First-principles data

At the M06-SX level, a Sb_As× center (next to 1 Al and 3 Ga) in ordered Ga₀.₅Al₀.₅As₀.₇₅Sb₀.₂₅ in P3m1, #156 (calculated in a cell of 32 atoms) shows a theoretical maximum gap around the Fermi energy of 0.907 eV and a theoretical gap between the highest occupied and lowest unoccupied levels of 0.907 eV.
According to PET-OMat-S (machine-learned potential), a Ta_Ge center in L12 Fe₃Ge (1 in every 8 substituted) has a substitution energy E_sub of 0.60 eV.
According to r2SCAN+SOC, a V_Ga× center (8-fold site) in Hf₃Cu₆Ga₅ in C2/m, #12 (calculated in a cell of 28 atoms) has a N(E) within ~0.4 eV of E_F of 0.402 states/eV per atom.
At the HISS+SOC level, a (110) film of KNa2Sb (about 8 Å thick, with Ag for the outermost Na) shows a theoretical band gap E_g of 0.00 eV.